Computed values

| formula | symmetry | theory | remark | electron effective mass m* [m₀] |
|---|---|---|---|---|
| orthorhombic ordered W$_{0.5}$Mo$_{0.5}$O$_3$ | Pmn2$_1$ | DFT (LDA) | - | 0.79 |
| cubic LaPbBaPO$_6$ | F$\bar{4}$3m | DFT (PBEsol) | doubtful | 0.48 |
| Sr2Al3InS8 | Pm | DFT (PBE) | - | 1.29 |
| monoclinic Sn$_2$GeSe$_6$ | C2/m | r2SCAN+rVV10 | doubtful: the gap is so narrow that the bands may be inverted | 0.23 |